First-principles data

Compound  System  Theory  Remark  Result
aluminum vacancy near the Al$_{2}$O$_{3}$/Al$_{0.25}$Ga$_{0.75}$N(0001) interface  0.8 Å into the Al$_{0.25}$Ga$_{0.75}$N from interface 1 (Ga-face (0001) Al$_{0.25}$Ga$_{0.75}$N against Al$_{2}$O$_{3}$), site bonded to 3 N + 1 O  hybrid DFT (HSE06)  one site in one model; a broken-symmetry spin state  total spin magnetisation in charge state 0 1 μB; min. O-N distance across vacancy (charge state 0) 3.32 Å; max. Hirshfeld spin per atom (N, q = 0) 0.77 μB
elementary step Al(CH$_{3}$)$_{2}$Cl$_{2}$* → Al(CH$_{3}$)$_{2}$Cl* + Cl* on the Al/Cu-terminated η2-CuAl(001) surface, with cell axes ordered b < c < a  -  harmonic transition-state theory on RPBE//rev-vdW-DF2  no saddle, as the path falls straight to the products  log10(k$_{f}$/s⁻¹) at 200 °C 10.6; log10(k$_{f}$/s⁻¹) at 300 °C 10.9; log10(k$_{f}$/s⁻¹) at 400 °C 11.0; log10(k$_{rev}$/s⁻¹) at 300 °C, per site at unit coverages 10.1
monoclinic hafnium(IV) oxide  (H$_{\mathrm{i}}$–Ti$_{\mathrm{Hf}}$) defect complex, total magnetic moment 1 μB for q = -2 and 2 μB for q = -3  DFT (r2SCAN)  the pair isn't bound at some charges; one charge would lose its carrier to a band; this method missed its lab check  (-2/-3) CTL above the VBM 4.64 eV; (-2/-3) CTL below the CBM -0.05 eV
SiGe (F-43m) with V on 3.12% of the Si sites (7.3×10²⁰ cm⁻³)  ordered alloy, periodic array of neutral dopants, at the undoped r2SCAN lattice, no spin-orbit coupling  HSE06 on r²SCAN geometries  not checked against measurements  ε$_{v}$ − ε$_{F}$ for the undoped host with a jellium background at matched hole concentration 0.295 eV
Nb4/MoS$_{2}$ monolayer, freestanding, with 1 in 16 top S atoms vacant  lowest-energy structure found, unreacted with the surface  DFT-PBEsol  the same calculation in r2SCAN+rVV10 missed its lab check; rests on an intact structure that is metastable against reacting with the surface; the program warned about an electronic state; the flat form isn't level  average binding energy per atom of the supported cluster, free-atom reference (positive = bound) 5.88 eV
Br at the Σ3 (111)[1$\bar{1}$0] symmetric tilt grain boundary of bcc Mo  one solute per 0.69 nm² of GB, occupying the Mo site that is most compressed  DFT (r2SCAN)  this method missed its lab check  impurity segregation energy with respect to the substitutional position in bulk Mo (negative = attractive) -1.41 eV
Pt(111)/wz-Al$_{0.67}$Sc$_{0.33}$N(0001)/Pt(111) heterostructure under short-circuit conditions  8 cation planes thick, ordered alloy with zigzag chains of the rarer cation, fcc Pt strained to fit the film, abrupt single-domain model, with Nb in place of the metal of the electrode's first plane at its top interface, at the bottom electrode  RPBE on r²SCAN+rVV10 geometries  the same calculation in r2SCAN+rVV10 missed its lab check; an electrode reconstructed; includes any change in the interface's bonding  Δφ$_{Bn}$ on switching P from pointing toward the electrode to pointing away from it -0.42 eV
molybdenum substituting for aluminum at the coincidence interface of NiAl(110) with N-terminated wurtzite-type AlN(000$\bar{1}$)  area per solute 0.93 nm², supercell with 8:11 surface cells, rotation angle 12.4°, in-plane strains in AlN of 3.7% and -2.7%  RPBE  not checked against measurements; an idealized interface, with no sites tried inside the AlN  E$_{seg}$ at the most stable segregation site, relative to a substitutional site in bulk NiAl (negative if bound) -0.45 eV
CdI2-type hafnium(IV) sulfide  point defect Ir$_{\mathrm{Hf}}$  DD-RSH-CAM  spin-orbit coupling matters here, and is left out; less sure for a partly filled d or f shell  (0/-1) CTL above the VBM 0.26 eV; (0/-1) CTL below the CBM 1.81 eV
Al(CH3)3F adsorbed on Al-terminated Al3Ta(110) precovered with 8.6 C per nm²  1.4 nm² cell  RPBE//rev-vdW-DF2  the same calculation in rev-vdW-DF2 missed its lab check on clean surfaces; the surface itself rearranges; the layer rearranges into a lower form than its reference; the layer has a lower arrangement that the search missed; may include a further rebuilding of the surface  formation energy (reference phases: Al(s), CH$_{4}$(g), HF(g), H$_{2}$(g)) -0.73 eV
amorphous In-Zn oxide (In:Zn = 2:1)  O atom (bonded to 4 In; to 3 In without the defect; 3.58 Å from the defect) at an O vacancy (charge +2; the missing O was bonded to 2 In and 1 Zn; nearest metals In at 2.1 Å, Zn at 2.4 Å, In at 3.0 Å, Zn at 3.0 Å and In at 3.2 Å)  DFT (r2SCAN)  such values missed their lab check; a learned potential made the glass; includes a lasting rearrangement of the glass  ¹⁷O quadrupolar coupling constant C_Q -2.18 MHz; η (EFG) 0.81
ZrO$_{2}$ (orthorhombic, Pca21, polar) with 3.12% of the anions replaced by N and 3.12% by Cl  zero stress, Zr$_{32}$O$_{60}$N$_{2}$Cl$_{2}$ supercell, homogeneous polarization switching via the tetragonal phase  r²SCAN+rVV10  not checked against measurements  energy barrier for polarization reversal 76.4 meV per formula unit; E$_{reversed}$ − E$_{initial}$ (dopants fixed in place) 8.1 meV per formula unit; spontaneous polarisation along c, taken as half the switched charge 51.4 μC/cm²
R3m phase of InGaZnO$_{4}$ with lanthanum impurities occupying 6.25% of the gallium lattice sites (7.7×10²⁰ per cm³)  non-SOC calculation, crystal with distinct Ga and Zn layers, ordered array of charge-neutral dopants, undoped lattice constants from r2SCAN  DFT (r2SCAN)  not checked against measurements  v$_{doped}$/v$_{undoped}$ (conduction band velocity, supercell folding corrected, at the filling level for one electron per dopant) 0.98; spectral weight retained by the unfolded CB at the energy that one electron per dopant would fill it to 95 %; projection of the conduction band onto La atoms at the Fermi energy for one electron per dopant atom 0.8 %; conduction-band character from the original atom on the dopant site before substitution, at the one-electron-per-dopant Fermi level 1.0 %
SiHI$_{2}$(ads) → SiI$_{2}$(ads) + H(ads) on Mo$_{3}$Si(110) (Si termination, O precoverage 5.9 nm⁻²)  in-plane cell area 1.35 nm²  optB88-vdW//rev-vdW-DF2  the same calculation in rev-vdW-DF2 missed its lab check on clean surfaces' barriers  transition-state destabilization relative to the clean surface, both energies referenced to the gas (positive = less stable) 0.65 eV
Si-O bond breaking by F⁻(aq) in SiO$_{2}$ modeled as a Si(OSiH$_{3}$)F$_{2}$-OSiH$_{3}$ cluster  6 added explicit waters, c(etchant) = 1 mol/L, along the associative path  ωB97M-V/SMD//B3LYP-D4  this method missed its lab check  electronic energy of the pre-reaction complex with respect to the separated reactants -55.9 kJ/mol; ΔE‡_el (separated reactants → TS1, Si-F bond formation) -56.9 kJ/mol; ΔE$_{elec}$ of the first intermediate (adduct) vs. separated reactants -83.5 kJ/mol; TS2 electronic energy referenced to the free reactants (Si-O bond-forming step) -57.6 kJ/mol; electronic energy of the second intermediate (adduct) relative to the isolated reactants -83.5 kJ/mol; third transition-state electronic energy for 2 hydrogen transfers, referenced to infinitely separated reactants -48.1 kJ/mol
Ge dangling bond backed by Ge_2O, with added SH, in the interface region of Al$_{2}$O$_{3}$ on a Ge(001) substrate  0.8 Å deep in Ge, interface 1, top Al$_{2}$O$_{3}$/Ge(001) interface  HISS  one site in one model; shallow levels aren't counted; a lower structure may be missing  stable defect charge state q from VBM to CBM of Ge 0.00 e
α-cristobalite SiO$_{2}$(101) slab bearing 4.9 single silanols (≡Si-OH) per square nanometer of surface  band of the antisymmetric deformation of CH3 bonded to Si (6 modes per cell) at the reacting site before the step O-SiMe3* + MgCp2 → O-Mg(C5H5)* + Si(C5H5)Me3 (earlier: SiMe3(NMe2) binds at O-H and loses NMe2 as HNMe2), in-plane cell area of 1.6 nm²  rev-vdW-DF2  not checked against measurements  absolute IR intensity A per cell (E-field perpendicular to the surface) 8.7 km/mol
monoclinic zirconium(IV) oxide  (Si$_{\mathrm{Zr}}$–Ge$_{\mathrm{Zr}}$) defect complex, charge +1, spin 1/2, about C1 symmetry, nucleus: O with 3 Zr at 2.12 to 2.25 Å and 1 O at 2.14 Å, with the most spin  hybrid DFT (HSE06)  -  smallest-magnitude principal value of the ¹⁷O hyperfine tensor 12.5 MHz; principal component of A(¹⁷O) with the second-largest magnitude 13.2 MHz; oxygen-17 hyperfine interaction tensor eigenvalue farthest from zero -263 MHz; core spin-polarisation contribution to A$_{iso}$(¹⁷O) 79.1 MHz
Ti vacancy in a stack of amorphous HfO2 between TiN(001) electrodes  electrode site coordinated to 6 N, 4.2 Å in from interface 1, density per area 8.6×10¹³ cm⁻²  hybrid DFT (HSE06)  one site in one model; a hybrid's energy for a metal is a doubtful reference; not checked against measurements  defect formation energy with E$_{F}$ at the electrode Fermi level, relative to bulk hcp Ti 3.30 eV
single Si vacancy in the near-interface region of SiO$_{2}$ on (111)-oriented Si  site with 4 bonded Si neighbours, 1.9 Å into Si from interface 1  HISS  one site in one model; one charge is only metastable; the same calculation in HSE06 missed its lab check  E$_{t}$ − E$_{v}$ (+2/+1), Si -0.02 eV
Si-Ge bond breaking by H2O in the water-solvated SiH$_{2}$(GeH$_{3}$)-GeH$_{3}$ cluster model of SiGe  1 extra explicit H2O, pure water with no added etchant, direct, adduct-free  DLPNO-CCSD(T)/CBS//B3LYP-D4 plus ωB97M-V/SMD solvation  this method missed its lab check; the change with temperature is unreliable; ωB97M-V's barriers for Ge and SiGe are far above those from measured etch rates  log10 of the per-bond transition state theory rate in s⁻¹ at 80 °C in pure H2O -11.0; log10 of the per-bond transition state theory rate in s⁻¹ at 160 °C in pure H2O -7.8
amorphous mixed oxide of indium, gallium and zinc in the atomic proportions 1:1:2  O atom (of a hydroxyl; neighbours Ga at 1.93 Å (which has 4 O), Zn at 2.06 Å (4 O), In at 2.31 Å (6 O); H at 0.982 Å; 0.98 Å from the defect) at interstitial H (charge +1; as a hydroxyl; nearest metals Ga at 2.4 Å, Zn at 2.5 Å, Ga at 2.7 Å, Zn at 2.8 Å and In at 2.9 Å)  DFT (r2SCAN)  such values missed their lab check; a learned potential made the glass  ¹⁷O quadrupolar coupling constant C_Q -5.79 MHz; η (EFG) 0.10
substrate-free film with 10 layers of cations cut parallel to (010) from a theta-phase Al$_{2}$O$_{3}$ crystal (C2/m)  hkl in the 11.8 × 2.9 × 5.6 Å cell setting, 6 H$_{2}$O/64 Å² adsorbed on each face  r²SCAN+rVV10  not checked against measurements  average net cation charge from Bader analysis in cation layer 1 from the surface, mean of both surfaces 2.50 e; average net cation charge from Bader analysis in cation layer 2 from the surface, mean of both surfaces 2.51 e; average net cation charge from Bader analysis in cation layer 3 from the surface, mean of both surfaces 2.50 e; average net cation charge from Bader analysis in cation layer 4 from the surface, mean of both surfaces 2.50 e; average net cation charge from Bader analysis in cation layer 5 from the surface, mean of both surfaces 2.50 e
I adsorbed on clean InP(110), coverage 12.2 nm⁻²  surface area of 1.47 nm² per cell  r²SCAN+rVV10  a lower structure may exist; a rebuilt layer, which a real surface needn't reach  back bonds broken per computational cell 17